Within r²SCAN, Ca3 Pd4 (space group R-3) is found to have a G-modulus of 10.3 GPa, a Young's modulus of 29.3 GPa, a Poisson ratio (ν) of 0.42, a volumetric mass density of 6.28 g/cm3, a bulk modulus under hydrostatic loading of 56.5 GPa and an elastic anisotropy (universal index) of 2.6.

Pd2CuZn (space group Fm-3m) was studied in r²SCAN, where its G-modulus equals 61.8 GPa, its Young's modulus equals 165 GPa, its Poisson ratio (ν) equals 0.34, its volumetric mass density equals 10.5 g/cm3, its bulk modulus under hydrostatic loading equals 170 GPa and its elastic anisotropy (universal index) equals 1.5.

Al3 Cu1 Sc3 Sn2 (space group P-62m) was studied in r²SCAN, where its G-modulus equals 50.6 GPa, its Young's modulus equals 127 GPa, its Poisson ratio (ν) equals 0.26, its volumetric mass density equals 4.93 g/cm3, its bulk modulus under hydrostatic loading equals 86.5 GPa and its elastic anisotropy (universal index) equals 0.20.

Within r²SCAN, RhInSn (space group F-43m) is found to have a G-modulus of 35.7 GPa, a Young's modulus of 97.0 GPa, a Poisson ratio (ν) of 0.36, a volumetric mass density of 8.87 g/cm3, a bulk modulus under hydrostatic loading of 113 GPa and an elastic anisotropy (universal index) of 0.01.

YCu5Al7 (space group Imm2) was studied in r²SCAN, where its G-modulus equals 82.7 GPa, its Young's modulus equals 202 GPa, its Poisson ratio (ν) equals 0.22, its volumetric mass density equals 5.21 g/cm3, its bulk modulus under hydrostatic loading equals 119 GPa and its elastic anisotropy (universal index) equals 0.04.

Within r²SCAN, ScPt7Si2 (space group I4/mmm) is found to have a G-modulus of 81.6 GPa, a Young's modulus of 218 GPa, a Poisson ratio (ν) of 0.34, a volumetric mass density of 15.6 g/cm3, a bulk modulus under hydrostatic loading of 223 GPa and an elastic anisotropy (universal index) of 0.51.

Within r2SCAN+rVV10, C9H10HoN3O9 (space group P-1) is found to have a G-modulus of 12.1 GPa, a Young's modulus of 31.9 GPa, a Poisson ratio (ν) of 0.32, a volumetric mass density of 2.51 g/cm3, a bulk modulus under hydrostatic loading of 23.0 GPa and an elastic anisotropy (universal index) of 2.7.

Within r²SCAN, Co1 Ir1 Sc1 Zr1 (space group F-43m) is found to have a G-modulus of 74.1 GPa, a Young's modulus of 192 GPa, a Poisson ratio (ν) of 0.30, a volumetric mass density of 9.57 g/cm3, a bulk modulus under hydrostatic loading of 157 GPa and an elastic anisotropy (universal index) of 0.01.